[B2GP-PLYP-D3(BJ)//ωB97X-D3(BJ)] the gas-phase dissociative electron attachment e⁻ + Nb(CF3)Cl4 → Nb(CF3)Cl3⁻ + Cl (remark: not checked against measurements): reaction threshold energy from thermochemistry at 0 K = 0.38 eV
[B2GP-PLYP-D3(BJ)//ωB97X-D3(BJ)] the gas-phase dissociative ionization e⁻ + Sb(NMe2)2 → Sb(NMe2) + NMe2⁺ (rearranged) + 2 e⁻ (remark: not checked against measurements; a ground state's spin is unsure): reaction threshold energy from thermochemistry at 0 K = 7.82 eV
[CCSD(T)//ωB97X-D3(BJ)] the gas-phase ion-pair formation e⁻ + SnCl2(OiPr) → SnCl2⁻ + OiPr⁺ (rearranged) + e⁻ (remark: not checked against measurements): reaction threshold energy from thermochemistry at 0 K = 5.57 eV
[PBE0-D3(BJ)//ωB97X-D3(BJ)] gas-phase dissociative ionization e⁻ + Y(NMe2)2(OH) → Y(NMe2)(OH) + NMe2⁺ (rearranged) + 2 e⁻ (remark: not checked against measurements): reaction threshold energy from thermochemistry at 0 K = 9.23 eV
[B2GP-PLYP-D3(BJ)//ωB97X-D3(BJ)] gas-phase dissociative ionization e⁻ + SbMe2(OiPr) → SbMe2⁺ + OiPr + 2 e⁻ (remark: not checked against measurements): reaction threshold energy from thermochemistry at 0 K = 10.56 eV
[CCSD(T)//ωB97X-D3(BJ)] the gas-phase dissociative electron attachment e⁻ + InMe(Me-amd) → In(Me-amd) + CH3⁻, Me-amd: N,N'-dimethylacetamidinato (remark: not checked against measurements): reaction threshold energy from thermochemistry at 0 K = 0.82 eV
[ωB97M-V//ωB97X-D3(BJ)] gas-phase dissociative ionization e⁻ + Zr(tBu)(OMe)3 → Zr(OMe)3 + tBu⁺ + 2 e⁻ (remark: not checked against measurements): reaction threshold energy from thermochemistry at 0 K = 9.22 eV
[CCSD(T)//ωB97X-D3(BJ)] gas-phase ion-pair formation e⁻ + AlMe2(dmae) → AlMe2⁻ + dmae⁺ (rearranged) + e⁻, dmae: 2-dimethylaminoethoxo (remark: not checked against measurements): reaction threshold energy from thermochemistry at 0 K = 9.66 eV
[B2GP-PLYP-D3(BJ)//ωB97X-D3(BJ)] gas-phase dissociative ionization e⁻ + BMe2(Me-amd) → BMe2 + Me-amd⁺ (rearranged) + 2 e⁻, Me-amd: N,N'-dimethylacetamidinato (remark: not checked against measurements): reaction threshold energy from thermochemistry at 0 K = 13.27 eV
[r2SCAN-D4//ωB97X-D3(BJ)] gas-phase dissociative electron attachment e⁻ + SeH(NEt2) → Se(NEt2)⁻ + H (remark: not checked against measurements): reaction threshold energy from thermochemistry at 0 K = 1.20 eV
[r2SCAN-D4//ωB97X-D3(BJ)] gas-phase dissociative electron attachment e⁻ + TiH(vinyl)3 → TiH(vinyl)2 + C2H3⁻ (remark: not checked against measurements): reaction threshold energy from thermochemistry at 0 K = 2.31 eV
[CCSD(T)//ωB97X-D3(BJ)] the gas-phase dissociative electron attachment e⁻ + GaCl(NEt2) → Ga(NEt2) + Cl⁻ (remark: not checked against measurements): reaction threshold energy from thermochemistry at 0 K = -1.08 eV
[B2GP-PLYP-D3(BJ)//ωB97X-D3(BJ)] gas-phase dissociative electron attachment e⁻ + Te(NH2)(NHtBu) → Te(NHtBu)⁻ + NH2 (remark: not checked against measurements): reaction threshold energy from thermochemistry at 0 K = 0.67 eV
[r2SCAN-D4//ωB97X-D3(BJ)] the gas-phase ion-pair formation e⁻ + MnCp(CO)(PF3) → MnCp(CO)⁺ + PF3⁻ + e⁻ (remark: not checked against measurements; a ground state's spin is unsure): reaction threshold energy from thermochemistry at 0 K = 8.00 eV
[PBE0-D3(BJ)//ωB97X-D3(BJ)] the gas-phase dissociative ionization e⁻ + SbMe2(NiPr2) → SbMe(NiPr2)⁺ + CH3 + 2 e⁻ (remark: not checked against measurements): reaction threshold energy from thermochemistry at 0 K = 8.55 eV
[B2GP-PLYP-D3(BJ)//ωB97X-D3(BJ)] gas-phase dissociative electron attachment e⁻ + Sb(SiMe3)Cl2 → SbCl2⁻ + SiMe3 (remark: not checked against measurements; a ground state's spin is unsure): reaction threshold energy from thermochemistry at 0 K = 0.77 eV
[CCSD(T)//ωB97X-D3(BJ)] the gas-phase dissociative electron attachment e⁻ + Se(NHMe)(NEtMe) → Se(NEtMe) + NHMe⁻ (remark: not checked against measurements): reaction threshold energy from thermochemistry at 0 K = 1.63 eV
[B2GP-PLYP-D3(BJ)//ωB97X-D3(BJ)] gas-phase dissociative electron attachment e⁻ + Fe(dmbd)(CO)3 → Fe(CO)3⁻ + dmbd, dmbd: 2,3-dimethylbutadiene (remark: not checked against measurements; the double hybrid and the other functionals disagree; a ground state's spin is unsure; spin-contaminated): reaction threshold energy from thermochemistry at 0 K = 2.32 eV
[ωB97M-V//ωB97X-D3(BJ)] gas-phase dissociative ionization e⁻ + Sn(hmds)(OH) → Sn(hmds)⁺ + OH + 2 e⁻, hmds: bis(trimethylsilyl)amido (remark: not checked against measurements): reaction threshold energy from thermochemistry at 0 K = 9.73 eV
[B2GP-PLYP-D3(BJ)//ωB97X-D3(BJ)] gas-phase dissociative electron attachment e⁻ + CoH(iPr-amd) → Co(iPr-amd) + H⁻, iPr-amd: N,N'-diisopropylacetamidinato (remark: not checked against measurements; spin-contaminated; an electronic state is unsure): reaction threshold energy from thermochemistry at 0 K = 2.91 eV
[r2SCAN-D4//ωB97X-D3(BJ)] gas-phase dissociative ionization e⁻ + TiCl3(Me-amd) → TiCl2(Me-amd)⁺ + Cl + 2 e⁻, Me-amd: N,N'-dimethylacetamidinato (remark: not checked against measurements): reaction threshold energy from thermochemistry at 0 K = 10.19 eV
[CCSD(T)//ωB97X-D3(BJ)] gas-phase dissociative ionization e⁻ + Sc(SiMe3)Cl2 → ScCl2 + SiMe3⁺ + 2 e⁻ (remark: not checked against measurements): reaction threshold energy from thermochemistry at 0 K = 8.89 eV
[B2GP-PLYP-D3(BJ)//ωB97X-D3(BJ)] gas-phase dissociative electron attachment e⁻ + CoCp(py) → CoCp⁻ + pyridine, py: pyridine (remark: not checked against measurements; a structure keeps a stray imaginary mode): reaction threshold energy from thermochemistry at 0 K = 0.81 eV
[r2SCAN-D4//ωB97X-D3(BJ)] the gas-phase dissociative ionization e⁻ + GaMe2(hmds) → GaMe2⁺ + hmds + 2 e⁻, hmds: bis(trimethylsilyl)amido (remark: not checked against measurements): reaction threshold energy from thermochemistry at 0 K = 9.90 eV
[ωB97M-V//ωB97X-D3(BJ)] dissociative ionization of gaseous ZrCl3(NiPr2) by electron impact to give rearranged ZrCl2(NiPr2)⁺, neutral Cl and 2 outgoing electrons (remark: not checked against measurements): reaction threshold energy from thermochemistry at 0 K = 11.39 eV
[B2GP-PLYP-D3(BJ)//ωB97X-D3(BJ)] gas-phase dissociative electron attachment e⁻ + Nb(tBu)Cl4 → Nb(tBu)Cl3 + Cl⁻ (remark: not checked against measurements): reaction threshold energy from thermochemistry at 0 K = -0.47 eV
[CCSD(T)//ωB97X-D3(BJ)] gas-phase dissociative electron attachment e⁻ + Si(NH2)(OMe)3 → Si(OMe)3⁻ + NH2 (remark: not checked against measurements): reaction threshold energy from thermochemistry at 0 K = 3.53 eV
[r2SCAN-D4//ωB97X-D3(BJ)] gas-phase electron-attachment dissociation of HfCl3[N(SiMe3)2] into HfCl3⁻ + •N(SiMe3)2, hmds: bis(trimethylsilyl)amido (remark: not checked against measurements): reaction threshold energy from thermochemistry at 0 K = 3.68 eV
[ωB97M-V//ωB97X-D3(BJ)] gas-phase dissociative ionization e⁻ + Zr(NMe2)3(O2CH) → Zr(NMe2)2(O2CH) + NMe2⁺ (rearranged) + 2 e⁻ (remark: not checked against measurements): reaction threshold energy from thermochemistry at 0 K = 9.53 eV
[CCSD(T)//ωB97X-D3(BJ)] gas-phase dissociative ionization e⁻ + Ti(NMe2)(OH)3 → Ti(NMe2)(OH)2⁺ + OH + 2 e⁻ (remark: not checked against measurements): reaction threshold energy from thermochemistry at 0 K = 11.16 eV
[PBE0-D3(BJ)//ωB97X-D3(BJ)] gas-phase dissociative electron attachment e⁻ + Y(NH2)(OEt)2 → Y(OEt)2 + NH2⁻ (remark: not checked against measurements): reaction threshold energy from thermochemistry at 0 K = 3.31 eV
[PBE0-D3(BJ)//ωB97X-D3(BJ)] gas-phase dissociative ionization e⁻ + Hf(GeH3)(NMe2)3 → Hf(GeH3)(NMe2)2 + NMe2⁺ (rearranged) + 2 e⁻ (remark: not checked against measurements): reaction threshold energy from thermochemistry at 0 K = 10.12 eV